Simulation summary

r2SCAN run on cubic Ba2MgIrO6 (space group Fm-3m, cubic) finished: E_form = -2.31 eV per atom
r2SCAN run on Fe2Ga3Al5 (space group Pc) finished: E_form = -0.05 eV per atom
r²SCAN+U run on MnB4O7 (space group Pmn21) finished: E_form = -2.54 eV per atom
r2SCAN run on orthorhombic La2Cr2B3 (space group Pmma, orthorhombic) finished: E_form = 0.06 eV per atom